Computed values

Formula	Space group	System	Method	Density of states within about 0.4 eV of the Fermi level [states/eV per atom]
ordered W0.5Mo0.5Si	P4mm, #99	neutral molybdenum vacancy (V_Mo), cell size N_atoms = 32	r2SCAN+SOC	0.346